rhombohedral ZrBa4Se6 [R-3c, no. 167] was studied in r2SCAN+rVV10, where its average Ba vibrational frequency ωav equals 85 cm^-1, its average Zr vibrational frequency ωav equals 150 cm^-1 and its average Se vibrational frequency ωav equals 125 cm^-1.

Within r2SCAN+U, gamma-UNa2F6 is found to have an average Na vibrational frequency ωav of 167 cm^-1, an average U vibrational frequency ωav of 133 cm^-1 and an average F vibrational frequency ωav of 267 cm^-1.

Within r2SCAN, orthorhombic SnDy2S5 [Pbam, no. 55] is found to have an average Dy vibrational frequency ωav of 102 cm^-1, an average Sn vibrational frequency ωav of 139 cm^-1 and an average S vibrational frequency ωav of 243 cm^-1.

Within r2SCAN, monoclinic CaGeP2O8 [C2/c, no. 15] is found to have an average Ca vibrational frequency ωav of 183 cm^-1, an average Ge vibrational frequency ωav of 286 cm^-1, an average P vibrational frequency ωav of 655 cm^-1 and an average O vibrational frequency ωav of 537 cm^-1.